Calculated properties

[B3LYP-D4/C-PCM with no outer waters] uncharged aqueous species [Zn(HO2)2(H2O)3], trigonal bipyramidal, singlet, ligand bound by 2 O, protonated at O ×2; ligand, in any protonation state: peroxide: O–H bond length for the most positively charged H = 0.972 Å, vibrational zero-point energy = 279.9 kJ mol⁻¹, CN_Zn = 5
[HSE06 on r²SCAN geometries] amorphous In-Ga-Zn oxide (In:Ga:Zn = 10:1:1), Ga atom (bonded to 5 O at 1.87 to 2.06 Å), defect-free, quenched sample 3 (remark: such values missed their lab check; a learned potential made the glass): ⁷¹Ga quadrupole coupling C_Q (eQV_zz/h) = 9.2 MHz
[CCSD(T)//ωB97X-D3(BJ)] gas-phase DI channel e⁻ + SnHCl2 → 2e⁻ + SnCl2⁺ + H (remark: not checked against measurements): Eth (thermochemical, 0 K) = 11.00 eV
[HISS] oxygen interstitial defect in amorphous In-Ga-Zn oxide of metal composition In:Ga:Zn = 3:1:2, at a site where it rests at charge 0 as a peroxide ion, with O bonded to Ga at 1.95 Å, Zn at 2.38 Å, and O bonded to Zn at 1.98 Å, In at 2.40 Å, In at 2.50 Å (remark: a learned potential made the glass; not checked against measurements, and a related check on crystals missed; a single hole may be bound too weakly; one site in one model; includes a lasting rearrangement of the glass): effective Hubbard correlation energy U of the defect = -0.71 eV